DFT results

Within PBEsol+DMFT at 600 K, paramagnetic, CaCrO3 (Pnma) (double counting: following, kelvin: 600) is found to have a band gap of the paramagnetic state from DMFT of 0.0 eV, a DMFT mass renormalization of 3.4, a Sommerfeld coefficient γ per formula unit from DMFT of 36.1 mJ/(mol K²), a largest screened local moment along one axis from paramagnetic DMFT of 1.8 Bohr magnetons and a largest instantaneous local magnetic moment along one axis from DMFT of 2.30 Bohr magnetons. Within r2SCAN, Ti3Fe9Si4 (Cmmm) is found to have a ΔEf of -0.4 eV/atom. DyMgCu2 (Fm-3m) was studied in PBE, where its ΔEf equals -0.2 eV/atom. Tl₃NiCl₅ (Cmcm, orthorhombic) was studied in r²SCAN+U, where its maximum local magnetic moment equals 1.65 Bohr magnetons, its saturation magnetization equals 0.00 T and its ferromagnetic stabilization energy relative to the lowest competing magnetic order equals -7 meV per magnetic atom.